{"formula": "BaGaPtSr", "sg": "R3m", "xc": "HSE06", "average DOS within approximately ±0.2 eV of the Fermi level [states/eV per atom]": 0.809, "avg. Fermi velocity vF [10⁵ m/s]": 3.435}
{"formula": "Cu2HfZr3", "sg": "P4mm", "case": "with the lattice vectors of HfZr3Au2", "xc": "PBEsol", "average DOS within approximately ±0.2 eV of the Fermi level [states/eV per atom]": 0.651}
{"formula": "CrNb5", "sg": "Cmmm", "xc": "HSE12+SOC", "average DOS within approximately ±0.2 eV of the Fermi level [states/eV per atom]": 0.865}
{"formula": "Mn", "sg": "R-3m", "case": "(0001) biaxial strain, ε = +1%", "xc": "r2SCAN", "average DOS within approximately ±0.2 eV of the Fermi level [states/eV per atom]": 1.323, "avg. Fermi velocity vF [10⁵ m/s]": 2.883, "strain energy Es [meV/atom]": 3.958, "average in-plane normal stress (+ tensile, − compressive) [GPa]": 5.810}
{"formula": "Ge2Pd2Y", "sg": "I4/mmm", "xc": "OFR2", "average DOS within approximately ±0.2 eV of the Fermi level [states/eV per atom]": 0.516}
{"formula": "Au2Sn2Sr", "sg": "P2_1/m", "xc": "BEEF-vdW", "average DOS within approximately ±0.2 eV of the Fermi level [states/eV per atom]": 0.458}
{"formula": "AsIn5N2PSb", "sg": "Cm", "xc": "r2SCAN", "average DOS within approximately ±0.2 eV of the Fermi level [states/eV per atom]": 0.087}
{"formula": "ScZr2Al", "sg": "I4/mmm", "xc": "HISS+SOC", "average DOS within approximately ±0.2 eV of the Fermi level [states/eV per atom]": 1.023, "avg. Fermi velocity vF [10⁵ m/s]": 3.723}
{"formula": "L12 Al3Ti", "xc": "HSE03", "average DOS within approximately ±0.2 eV of the Fermi level [states/eV per atom]": 0.520, "avg. Fermi velocity vF [10⁵ m/s]": 5.600}
{"formula": "TiC", "sg": "P-6m2", "xc": "LDA (VWN)", "average DOS within approximately ±0.2 eV of the Fermi level [states/eV per atom]": 0.219, "avg. Fermi velocity vF [10⁵ m/s]": 2.591}
{"formula": "δ′-NNb", "case": "uniaxial strain ∥ [0001]: +0.8%", "xc": "LDA", "average DOS within approximately ±0.2 eV of the Fermi level [states/eV per atom]": 0.200, "avg. Fermi velocity vF [10⁵ m/s]": 4.702, "strain energy Es [meV/atom]": 1.120, "applied uniaxial stress (σ > 0 for tension) [GPa]": 4.729}
{"formula": "Ca2CdSr", "sg": "P4mm", "xc": "HSE06", "average DOS within approximately ±0.2 eV of the Fermi level [states/eV per atom]": 0.861}